Calculated properties

Formula & Symmetry & Case & Method & Result \\
\hline
C1 F2 Ho2 & - & (11-20)-cut slab, t ≈ 7 Å, outermost Ho atoms replaced with Y & DFT (PBEsol) & magnetic moment 0.80 μB/atom \\
Li5 P1 S1 & No. 123 & neutral vacancy on the sulfur sublattice (V_S), 56-atom simulation cell & r2SCAN meta-GGA & average nearest-neighbor outward relaxation at the defect site -0.002 Å; maximum host-atom displacement 0.063 Å \\
Ge1 Pd1 Se3 & No. 12 & iodine substituting for selenium (I_Se) (site 1 of 3), 1 of 18 replaced & rVV10 & ΔE_sub 0.34 eV \\
Ag1 Au2 Mg2(100) surface & No. 127 & slab thickness = 11.2 Å & SevenNet-0 (machine-learned potential) & surface formation energy 0.86 J m-2 \\